Calculated properties

When TiMnCu2S4 in Fmm2 is calculated with PBEsol, the formation energy is -0.71 eV per atom.
When WO3 (P21/c) is measured, the smallest direct gap is 3.5 eV (direct optical gap, photoelectrochemical). When WO3 in Pm-3m is calculated with LDA, the calculated smallest direct gap is 1.608 eV.
We ran r2SCAN on CdZnMg2O4 in P1 (P1-ordered) and found that its mean electron effective mass is 0.27 electron masses.
We ran PBEsol+D3(BJ) on CS2 (carbon bisulfide) in Pnma (at p = 2 GPa) and found that its volume is 20.1 Å³ per atom.
When Co2Ir3Mo in P-6m2 is calculated with PET-OMat-S (machine-learned potential), the formation energy is -0.06 eV per atom.
When CuRh8 in I4/mmm (at p = 12 GPa) is calculated with PBEsol, the calculated band gap is 0.00 eV.
Experimentally, GeO2 (rutile, P42/mnm) has a band gap of 4.68 eV. We ran DD-RSH-CAM on α-PbO2-type germanium oxide and found that its calculated smallest direct gap is 5.673 eV.
We ran HSE06+D3(BJ) on C17H10N5O8Se4 in P-1 (remark: doubtful: the cell isn't fully relaxed) and found that its lowest optical phonon at the zone centre (negative if imaginary) is 24.90 cm⁻¹.